First-principles data

r2SCAN ΔSCF on r2SCAN+rVV10 geometries run on amorphous SiO₂ bearing 4.1 OH groups per square nanometer, Cl atom (in Cl3Ta; bonded to Ta; accepting an H bond from O; Cl-Ta 2.33 Å; one of 2 alike) of the adsorbed product of the step O-H* + O-TaCl4* → (O)2TaCl3* + HCl (earlier: TaCl5 binds at O-H and loses Cl as HCl), areal coverage of 0.69 per square nanometer (remark: not checked against measurements; one small patch, and a learned potential made the glass; the surface is metastable, as it has a lower form; the product may have lower forms) finished: chemical shift ΔEb of the Cl 2p3/2 photoelectron line against its mean position for the different Ta-bonded Cl atoms in TaCl₅ vapour = -0.46 eV, initial-state part of the Cl 2p3/2 shift (relative to Cl bonded to Ta in gaseous TaCl5, the mean over its unlike such atoms) = -0.02 eV, final-state (screening) part of the Cl 2p3/2 shift (relative to Cl bonded to Ta in gaseous TaCl5, the mean over its unlike such atoms) = -0.44 eV
r2SCAN ΔSCF on r2SCAN+rVV10 geometries run on clean Mo(110) surface, Cl atom (bonded to 3 Mo of the surface; one of 3 alike) of reacted MoOCl4 (split into ClMoO (on Mo) and 3 × Cl (on Mo)), areal coverage of 0.89 per square nanometer (remark: not checked against measurements; other products may be lower) finished: Cl 2p3/2 core-electron binding energy shift (ΔCEBE) relative to Cl bound to Mo in an isolated MoOCl₄ molecule once the adsorbate-free substrate's work function is added = -1.84 eV, initial-state contribution to the Cl 2p3/2 core-level shift relative to Cl bonded to Mo in gas-phase MoOCl₄, with the work function of the adsorbate-free surface added = 0.51 eV, Cl 2p3/2 core-level shift minus its initial-state part, both relative to Cl bonded to Mo in gas-phase MoOCl₄ and with the adsorbate-free surface work function added = -2.35 eV
r2SCAN ΔSCF on r2SCAN+rVV10 geometries run on amorphous Al₂O₃ bearing 7.2 OH groups per square nanometer, Cl atom (bonded to In; Cl-In 2.36 Å) of intact adsorbed InCl3, areal coverage of 0.90 per square nanometer (remark: not checked against measurements; one small patch, and a learned potential made the glass; the surface is metastable, as it has a lower form; a bond of the surface opens) finished: Cl 2p3/2 binding energy shift relative to Cl bonded to In in gas-phase InCl₃ = -2.97 eV, Cl 2p3/2 XPS shift due to initial-state effects, relative to In-bound Cl in InCl₃ vapor = -2.15 eV, Cl 2p3/2 core-level shift minus its initial-state part, relative to Cl bonded to In in gas-phase InCl₃ = -0.82 eV
RPBE ΔSCF on r2SCAN+rVV10 geometries run on bare Ru(0001), Cl atom (in Cl4Ta; bonded to Ta) of the adsorbed product of the step TaCl5 → TaCl4* + Cl*, coverage 0.99 per nm² (remark: not checked against measurements; the product may have lower forms) finished: chemical shift ΔEb of the Cl 2p3/2 photoelectron line against its mean position for the different Ta-bonded Cl atoms in TaCl₅ vapour, on adding the substrate's work function before adsorption = -2.47 eV
PBEsol ΔSCF on r2SCAN+rVV10 geometries run on HfO₂(1̄11) (monoclinic, clean surface), Cl atom (bonded to 2 Hf of the surface) of reacted Si2Cl6 (split into Cl4Si2 (on Hf and O) and 2 × Cl (on Hf)), areal coverage of 0.76 per square nanometer (remark: not checked against measurements; other products may be lower) finished: Cl 2p3/2 binding energy shift relative to Cl bonded to Si in gas-phase Si₂Cl₆ = -2.90 eV
PBEsol ΔSCF on r2SCAN+rVV10 geometries run on p(2×2) asymmetric-dimer reconstruction of clean Si(100), Cl atom (in Cl4Ta; bonded to Ta; one of 3 alike) of reacted TaCl5 (split into Cl4Ta (on Si) and Cl (on Si)), areal coverage of 0.85 per square nanometer (remark: not checked against measurements; other products may be lower; less sure, as electrons probably drifted into a level that the hole pulls down) finished: chemical shift ΔEb of the Cl 2p3/2 photoelectron line against its mean position for the different Ta-bonded Cl atoms in TaCl₅ vapour = -1.92 eV